r²SCAN+rVV10 gives the reaction Ti-O + NH3 → Ti-NH2 + H-O of one molecule with one Ti-O bond in TiSi$_2$O$_6$ in non-crystalline form (one bond chosen as representative, 1.79 Å long, coordination 5 O at the attacked Ti and 2 Ti at the leaving O, angle at that O 120°) (remark: a learned potential made the glass; other bonds change too; the attacked bond doesn't fully break) a ZPE correction to the reaction energy (from the gas-phase molecule and pristine glass) of 0.12 eV. r²SCAN+rVV10 gives the reaction OH* + HCOOH → O2CH* + H2O (surface group's replacement) on hydroxylated bixbyite In2O3(111), with 3.4 bridging OH per nm² (1.78 nm² cell) (remark: the product isn't quite the equation's) a ZPE contribution to the overall reaction energy, with reactants and products both at infinite separation of -0.04 eV. r²SCAN+rVV10 predicts that the reaction La-O + HBr → La-Br + H-O of one molecule with one La-O bond in amorphous La2Si2O7 (at one 2.64 Å bond picked as typical, with the attacked La bonded to 8 O, and the leaving O to 1 Si and 3 La at angles of 94°, 98° and 113° to the bond) (remark: a learned potential made the glass; other bonds change too; the molecule falls apart with no barrier; the attacked bond doesn't fully break) has a ZPE correction to the reaction energy (from the gas-phase molecule and pristine glass) of 0.14 eV. r²SCAN+rVV10 predicts that the etch step (*N)3Si(NH2) + HCl(g) → (*N)3SiCl + NH3(g) (HCl replacing NH2) on amorphous Si$_3$N$_4$ surface terminated with 4.3 NH$_2$ and 4.3 NH per nm² (scission of the 1.73 Å bond at the Si with starting Si-N bonds of 1.73, 1.73, 1.79 and 1.79 Å, in-plane cell area 1.16 nm²) (remark: its edge-sharing tetrahedra may be unusually reactive; one patch of a glass that a learned potential made; one site of one small amorphous model; the surface is metastable, as it has a lower form) has a zero-point vibrational energy (ZPVE) correction to the reaction energy, with reactants and products at infinite separation of 0.06 eV. r²SCAN+rVV10 gives the etch step (*Ge)GeCl3 + *Si-Cl → *Ge-*Si + GeCl4(g), where the two that stay were already bonded before the step (GeCl4 leaving, with a neighbour's Cl; once the site has reacted with 2 HCl) on Si0.5Ge0.5(100)-(2×1), with one Cl on each dimer atom (at the Ge that starts bonded to Cl at 2.15, Cl at 2.15, Cl at 2.16 and Ge at 2.49 Å, whose 2.49 Å bond breaks, 1.22 nm² cell) (remark: includes the strain of a crowded layer; may include the relief of strain in an etched pit; one random arrangement of the alloy) a zero-point energy correction to ΔE$_{rxn}$, products separated of -0.05 eV. r²SCAN+rVV10 predicts that the reaction SnCl3* → SnCl2* + Cl* (decomposition of an adsorbed fragment; the group's Cl moves to a surface Si atom that is three or more bonds from its site, and its Sn atom bonds to a surface Si atom that is three or more bonds from its site) at neighbouring atoms of two dimers in one row (Si-SnCl3 and Si-Cl) on Si(001)-2×1, otherwise clean (lateral cell size 2.36 nm²) (remark: a state with two lone dangling bonds may have a lower, spin-polarized form; the surface rearranged as it relaxed) has a zero-point correction to the reaction energy of 0.02 eV. r²SCAN+rVV10 predicts that the etch step *GaF3 + HCl(g) → *GaF3-Cl + H (on 1 O), where Cl is shared with Ga (HCl splitting its H-Cl bond) on fluorinated β-Ga2O3(010), with 2.9 terminal F and 8.7 bridging F per nm² (1.37 nm² cell) (remark: other bonds change too; the product isn't quite the equation's; the surface is metastable, as it has a lower form) has a ZPE correction to the reaction energy (separated reactants → product) of 0.17 eV. r²SCAN+rVV10 gives the etch step *Ga + *NH + HF(g) + H2O(g) → *Ga-F + *NH-H + H2O(g) (HF splitting its H-F bond over Ga and NH, with H2O as the proton's relay) on GaN(10-10) surface with one OH on every surface Ga atom and one H on every surface N atom (0.99 nm² slab model) (remark: other bonds change too) a zero-point vibrational energy (ZPVE) correction to the reaction energy, with reactants and products at infinite separation of 0.11 eV.